DFT results

We ran r²SCAN+D3(BJ) on an ultrathin sheet of SbNbSe4 (space group No. 12) (1 layer) and found that its energy of cleavage is 0.3 J/m2.
When the Pt-Al compound Pt8Al (space group No. 139) is calculated with HSEsol, the electronic DOS in a window of about ±0.2 eV centered on the Fermi energy is 0.688 states/eV per atom.
When the (11-20) surface of RbEuS2 (space group R-3m) (8.3 Å film) is calculated with PBEsol, the surface energy σ is 0.6 J/m2.
When an ultrathin sheet of Bi5SbS4Te5 (space group No. 8) (2 layers) is calculated with HISS+SOC, the calculated bandgap energy is 0.5 eV.